DFT results

Q: What does PBEsol give for the band of the antisymmetric Ru-C stretch of CH bonded to two C and Ru (mixed with the skeletal bend at CH bonded to two C and Ru; 2 modes per cell) at the reacting site after the step RuCp2 → Ru(C5H5)* + C5H5* on O/Ru(0001) at θ = 1/4 ML, hcp hollow sites, (2×2) (cell area 1.0 nm²) (remark: the product may have lower forms)?
A: The average bond length for the stretching mode is 2.165 Å.

Q: What does rev-vdW-DF2 give for PH₂* dissociation to PH* + H* on the RuAl(110) surface exposing both Al and Ru (remark: the saddle is mainly another motion than the bond's breaking)?
A: The breaking P-H bond distance at the TS is 1.47 Å, the imaginary frequency of the transition state (magnitude, rigid slab) is 533 cm^-1, the net QTAIM charge on the adsorbate in the transition state is -0.27 e and the zero-point energy contribution to the forward activation barrier is -0.07 eV.

Task: estimate the PBEsol result for the fluorine–nitrogen complex (F_S–N_S) in molybdenite (molybdenum disulfide) in P6₃/mmc, hexagonal (2H polytype, at the measured lattice, charge -1, Cs symmetry, local vibrational mode: the highest of 5).
Answer: harmonic wavenumber 592 cm^-1

Task: estimate the ωB97X-D3(BJ) result for the reactant complex of the gas-phase abstraction Mo(PhMe)2 + OH → Mo(cyclo[C(CH2)CHCHCHCHCH])(PhMe) + H2O (doublet spin state).
Answer: r(C–H) of the scissile bond 1.11 Å, Mayer bond order of the C–H bond broken in the reaction 0.92, O-H bond distance (bond that forms during the reaction) 2.21 Å and Mayer bond order of the O–H bond formed in the reaction 0.09

Task: estimate the rev-vdW-DF2 result for the reaction SiH3I* → SiH2I* + H* on Ni/Si-terminated NiSi(010) (axes b < a < c) (remark: this method missed its lab check; it probably has a faster way to split).
Answer: forward activation barrier from the adsorbed reactant 0.07 eV and apparent activation energy relative to the gas-phase reactant -1.10 eV

Q: What does HSE06 on r²SCAN geometries give for substitutional O on the As site at the Ga core of the vacancy Frank partial in cubic gallium arsenide in F4̄3m, cubic (partial with b = 1/3⟨111⟩ bounding a (111) stacking fault, ξ ∥ ⟨110⟩, lowest-energy core of those found, 1 defect per 16.0 Å of line length) (remark: the same calculation in r2SCAN missed its lab check in Si; includes the potential of a charged line, which depends on the cell)?
A: The segregation energy to the dislocation for charge state +1, sign chosen so that positive means attraction is 0.95 eV and the segregation energy to the dislocation for charge state -1, sign chosen so that positive means attraction is 1.50 eV.

Task: estimate the PBEsol result for the band of the O-H stretch of hydrogen-bonded OH bonded to Hf (one mode per cell) at the reacting site before the step O-H* + MoO2Cl2 → O-MoO2Cl* + HCl on amorphous HfO2 with 6.7 OH per nm² (1.2 nm² cell) (remark: not checked against measurements; one small patch, and a learned potential made the glass).
Answer: IR intensity per cell from the dynamic dipole normal to the surface 39 km/mol

Task: estimate the rev-vdW-DF2 on r²SCAN+rVV10 geometries result for one Cl2 molecule in a-Si₄O₅N₂ (at one cell's bottleneck, in a ring of 7 Si, 3 N and 4 O atoms, centred 2.13 Å from the nearest atom of the undisturbed glass, closest contact Cl to O 2.57 Å) (remark: not checked against measurements; a learned potential made the glass; for the intact gas, which may also react with the glass).
Answer: overall permeation barrier along the optimal minimum-energy path (MEP) through the glass, referenced to the isolated gas species 4.15 eV and diffusion activation energy ED (maximum along the most favourable pathway through the glass, measured from the most stable site) 3.94 eV

Q: What does PBEsol on HSE06 geometries give for B on Si's site next to Si on Hf's site in HfSiO4 in I41/amd (charge 0, spin 1/2, about C1 symmetry, nucleus: Hf with 8 O at 2.00 to 2.49 Å, 2.49 Å from the atom with the most spin) (remark: a lower, rearranged state exists; the isotropic part lacks core polarization)?
A: The ¹⁷⁷Hf Fermi contact hyperfine interaction is -11.5 MHz and the axial part (A∥ − A_iso)/2 of the ¹⁷⁷Hf hyperfine tensor is -0.42 MHz.

Q: What does r²SCAN+rVV10 give for the band of the bend of OH bonded to two Zn (mixed with the bend of OH bonded to Ga and In; the lower in wavenumber of 2 such; one mode per cell) at the reacting site after the step O-H* + AlMe3 → O-AlMe2* + CH4 on OH-terminated amorphous InGaZnO₄ (6.9 OH nm⁻²) (cell area 1.2 nm²) (remark: one small patch, and a learned potential made the glass; the product may have lower forms)?
A: The contrib. of named motion to band is 58 %.

Task: estimate the HSE06 result for the niobium–zinc complex (Nb_Sn–Zn_Sn) in rutile tin dioxide (charge 0, spin 1/2, about Cs symmetry, nucleus: Sn with 6 O at 2.01 to 2.08 Å, 4.7 Å from the atom with the most spin) (remark: the isotropic part lacks core polarization).
Answer: a_iso(¹¹⁹Sn) 14.7 MHz and axial component b of the tin-119 hyperfine tensor (A∥ = A_iso + 2b) 0.33 MHz

Q: What does PBEsol ΔSCF on HSE06+D3(BJ) geometries give for an O atom (bonded to 3 Hf at 2.15 to 2.31 Å; 0.0 Å from the defect's centre; 2.0 Å into the amorphous HfO2 from the interface) at an O dangling bond (backed by three Hf) (charge -1; 2.0 Å into the amorphous HfO2 from the interface) in a stack of non-crystalline HfO₂ on top of a single MoS₂ monolayer (remark: atoms' shifts narrowly missed their lab check; one small model of the interface)?
A: The ΔEB(O 1s) referenced to the average line position inside the a-HfO₂ layer without the defect is -0.68 eV, the O 1s core-level shift in the initial-state approximation, relative to the average for atoms inside the amorphous HfO₂ in the absence of the defect is -0.44 eV and the final-state contribution to the O 1s core-level shift relative to the mean line inside defect-free amorphous HfO₂ is -0.24 eV.

Q: What does HSE06-D3(BJ)//r²SCAN+rVV10 give for the etch step (*Ge)SiH2Cl + HF(g) + H2O(g) → *GeH + H2O(g) + SiH2ClF(g) (HF breaking the last Si-Ge back bond, with H2O as the proton's relay) on H-terminated Ge(111) (one H per surface Ge atom) (1.25 nm² surface cell) (remark: its k-points omit Γ, so the gap may be too wide)?
A: The computed band gap of the thin slab before the reaction step, including surface states is 1.82 eV, the highest occupied level of the slab relative to the vacuum level before reaction is -5.01 eV, the lowest unoccupied level of the slab relative to the vacuum level before reaction is -3.19 eV, the computed HOMO–LUMO gap of the thin slab after the step (including surface states, any gaseous product removed) is 1.82 eV, the highest occupied eigenvalue of the reacted slab, referenced to the vacuum level, with no gas-phase products present is -4.87 eV and the vacuum-aligned lowest unoccupied level of the product slab, free of gaseous products is -3.06 eV.

Q: What does DD-PBE0 on r²SCAN geometries give for interstitially incorporated V in amorphous Si₃N₄ (in charge state +3, EF = (E_VBM + E_CBM)/2, averaged over the most favourable site per cell) (remark: not checked against measurements; a learned potential made the glass; the guest binds to a flaw of the glass in some cells)?
A: The dissolution energy with respect to a free V atom is -2.69 eV.

Task: estimate the optB86b-vdW on r²SCAN geometries result for K migration by the vacancy mechanism in NbC in Fm-3m (on Nb's site, paired with a vacancy of Nb) (remark: not checked against measurements; an upper bound; activation energies built on it missed their lab check).
Answer: Em (3D) 4.19 eV and highest saddle-point energy for solute jumps, relative to the most stable solute–vacancy pair 3.20 eV

Q: What does RPBE//rev-vdW-DF2 give for AlH adsorbed on Al/Cu-terminated η2-CuAl(001) (axes b < c < a) (remark: the same calculation in rev-vdW-DF2 missed its lab check)?
A: The E_f relative to Al(s) and H₂(g) is -0.04 eV.

Task: estimate the LAK with a full core hole on r²SCAN geometries result for an O atom (neighbours Ga at 1.83 Å (which has 4 O), Ga at 1.87 Å (5 O), Ga at 1.97 Å (6 O)) in amorphous phase of In-Ga-Zn-O with 1:4:1 cation stoichiometry (no defects, quench #2, broadening = 1 eV, energy calibrated to expt. ZnO peak) (remark: not checked against measurements; a learned potential made the glass).
Answer: O K-edge XANES peak height (absolute cross section, peak 1 of 4) 1.20 Mb, absolute height of the 2nd of 4 peaks in the oxygen K-edge absorption spectrum 0.68 Mb, O K-edge XANES peak cross-section (peak 3 of 4) 0.77 Mb and O K-edge absorption cross section at the 4th of 4 peaks 0.38 Mb

Task: estimate the TASK on r²SCAN+rVV10 geometries result for a w-Al₀.₆₇Sc₀.₃₃N(0001) capacitor (Mo(110) electrodes, shorted, V = 0) (8 cation planes thick, ordered alloy with zigzag chains of the rarer cation, bcc Mo strained to fit the film, abrupt single-domain model, with 1/3 N removed for each outermost cation at its top interface, polarized away from the top interface) (remark: not checked against measurements).
Answer: shift in the top-electrode electron injection barrier, referenced to the stoichiometric interface -0.27 eV

Q: What does HISS give for an O vacancy near the interface of amorphous Al2O3 on SnO(001) (0.8 Å into the amorphous Al2O3 from interface 2, at a site bonded to 2 Al, Fermi level at the VBM of SnO, against O2 molecules) (remark: one site in one model; not checked against measurements)?
A: The formation energy (q = +1) is 6.33 eV and the formation energy (q = 0) is 6.09 eV.

Task: estimate the B3LYP-D4/C-PCM result for the second transition state of water attack on the GaAs model cluster Ga(OH)₂(H₂O)-AsH₂ in aqueous solution (Ga–As cleavage pathway) (no further explicit waters, etchant at 1 mol/L, hydrolysis; at this point: Ga-As breaks).
Answer: Ga–As distance to the leaving group 2.920 Å and magnitude of the imaginary vibrational frequency 78 cm^-1

Task: estimate the HSE06 result for a Si3≡Si• dangling bond near the Al₂O₃/Si(001) interface (0.5 Å into the Si from interface 2, the lower (001) face of Si against Al2O3, total charge 0, reaction: among the atoms of Si-Cl + H2O, a step that breaks Si-Cl, Al-O and O-H and forms Si-O, Al-Cl and O-H) (remark: one path at one site in one model; a more direct path may be much lower; more than one step, with one saddle converged; not checked against measurements).
Answer: transition-state energy relative to the isolated neutral passivated site and gas-phase H₂O 0.88 eV

Q: What does PBEsol on r²SCAN geometries give for Ti on Si's site in Pd2Si in P-62m (the lowest of the inequivalent sites, rich limits set by the pure elements or spontaneous vacancies, ignoring other compounds) (remark: not checked against measurements)?
A: The dissolution energy of Ti from bulk Ti (Pd-rich) is -1.49 eV and the dissolution energy of Ti from bulk Ti (Si-rich) is 0.80 eV.

Task: estimate the HSE06 result for C on O's site next to Cl on O's site in alpha-Al2O3 in R-3c (in its lowest form at each charge) (remark: the supercell may bias an open shell's anisotropy; not checked against measurements).
Answer: dE_f/dε for biaxial strain in the (001) plane, tension positive, q = 0 -445 meV/%, minimum ∂E_form/∂ε over orientations, uniaxial tension along [100] with lateral relaxation, charge state 0 -167 meV/% and strain sensitivity of the defect formation energy under [100] uniaxial tensile stress, signed maximum over orientations (q = 0) -143 meV/%

Q: What does optB88-vdW//rev-vdW-DF2 give for the surface reaction CH₂CCH(CH₂)O(ads) + O(ads) → CH₂CH(O)CCH(ads) + OH(ads) on Rh(100) (remark: the same calculation in rev-vdW-DF2 missed its lab check; a lower path, on which other bonds change too, may exist)?
A: The energy barrier measured from the isolated adsorbed reactants is 1.12 eV.

Task: estimate the r²SCAN result for the (110) surface of BaZrO3 in Pm-3m (cubic perovskite structure, 17.8 Å slab, with a stepped cut in a cell of 5.95 × 8.41 Å, for the Zr atom 1.14 Å below the outermost atom).
Answer: Bader charge 2.51 e and shortest zirconium-oxygen distance 1.92 Å

Q: What does PBEsol on r²SCAN geometries give for niobium diffusion by exchange with a vacancy in hexagonal tantalum diboride in P6/mmm, hexagonal (substitutional on the Ta site, paired with V_Ta) (remark: not checked against measurements)?
A: The solute–vacancy binding energy (positive = attractive) is -0.01 eV.

Task: estimate the optB88-vdW//rev-vdW-DF2 result for MoNBr_ads + H_ads → MoN_ads + HBr_ads on Mo₂N(001) (β phase, Mo/N-terminated) (remark: the same calculation in rev-vdW-DF2 missed its lab check; the path's real top is probably higher; only an estimate, as no saddle converged; the top lies below the separated reactants or products).
Answer: energy barrier measured from the isolated adsorbed reactants 2.56 eV

Task: estimate the LC-ωPBE-D3(BJ)/SMD//B3LYP-D4 result for the attack of H₃PO₄(aq) that breaks the Si–N bond of Si(NH₂)₂(OH)-NHSiH₃ (a cluster representing silicon nitride) (1 M etchant, 6 more waters treated explicitly, associative channel) (remark: this method missed its lab check; probably overstates the barrier, as another protonated group would leave first; another path, with a much lower barrier, may be taken instead; ωB97M-V's Si-N barriers are far below those from measured etch rates).
Answer: free energy of activation ΔG_act (25 °C, max. rise from reactants or any prior minimum) 44.0 kJ/mol and log10(k_Eyring/s⁻¹) per bond at 25 °C with 1 mol/L etchant 5.1

Q: What does r²SCAN-D4/SMD//B3LYP-D4 give for the Si-Si bond of Si(OH)₂-Si on an edge of an H-terminated ten-atom silicon cluster (a (100) surface model), oxidized by H₂O₂ in the presence of F⁻ in water (+3 explicit H2O, [etchant] = 1 mol/L, preassociated, alternative to the lowest path, stepwise oxidation) (remark: this method missed its lab check)?
A: The free energy of activation ΔG_act (25 °C, max. rise from reactants or any prior minimum) is 52.4 kJ/mol.

Task: estimate the r²SCAN result for Ta at the Σ9 (114)[1-10] symmetric tilt grain boundary in fcc Cu (substituting for Cu, 0.92 solute atoms per nm²) (remark: a lower structure may exist).
Answer: shortest tantalum-copper distance 2.58 Å, Q_Bader of solute Ta 1.21 e and change in grain boundary normal expansion with respect to the clean boundary 0.05 Å

Q: What does r²SCAN+rVV10 give for the reaction O-H* + TiCp(OMe)3 → O-Ti(C5H5)(OMe)2* + MeOH (first ligand exchange) on (101)-oriented alpha-cristobalite SiO₂ with a silanol number of 4.9 OH/nm2 (all single silanols) (1.63 nm² supercell) (remark: this method missed its lab check on barriers)?
A: The Ea (from the adsorbed state) is 0.48 eV, the E(TS) − E(separated reactants) is -0.88 eV, the reverse barrier from the adsorbed products is 0.61 eV and the effective barrier with desorption included (largest climb from any state to a later one along the reaction path) is 0.70 eV.

Q: What does r²SCAN give for the sulfur interstitial (Sᵢ) in tetragonal dititanium nitride in P4₂/mnm, tetragonal (most stable, S-for-N kick-out, S surrounded by 6 Ti, host N relaxed off lattice sites, reservoir S₂(g)) (remark: not checked against measurements; the lowest interstitial has a host atom off its site, which may take a high barrier to reach; in the undisturbed crystal it would dissolve less, bind to vacancies more strongly and perhaps move faster)?
A: The energy of solution ΔE_sol (ZPE not included) is -0.76 eV and the ZPE-corrected solution energy is -0.70 eV.